Computed values

WC run on Be2 Bi1 Li2 P1 (P4mm, #99) finished: computed band gap = 0.33 eV
MACE-MPA-0 (machine-learned potential) run on eta-Ti3N2, at 15 GPa (remark: without LO-TO splitting) finished: highest-frequency Γ mode without LO–TO splitting = 592 cm-1